Simulation summary

In at the Zn position (In_Zn) (site 1 of 3) in Cd₅Zn₃Se₆Te₂ (space group R3m, no. 160) (1/9 substitution) was studied in DFT-HSE06 (remark: doubtful: it includes the strain energy of another functional's geometry), where its substitution energy equals 1.0 eV.
Within vdW-DF-cx, Sb at the Ge position (Sb_Ge) (site 2 of 3) in Nb₂W₂Ge₃Si₅ (space group Pmm2, no. 25) (1/6 substitution) (remark: doubtful: it includes the strain energy of another functional's geometry) is found to have a substitution energy of 1.1 eV.
Ti at the Cu position (Ti_Cu) in wurtz-stannite MgCu₂SiS₄ (1/8 substitution) was studied in DFT-HSE06, where its substitution energy equals 0.7 eV.
Ag substituting for Cu in ScCuHfSe4 (space group Imma) (1 in 4) was studied in DFT-HSE06 (remark: doubtful: it includes the strain energy of another functional's geometry), where its substitution energy equals 0.2 eV.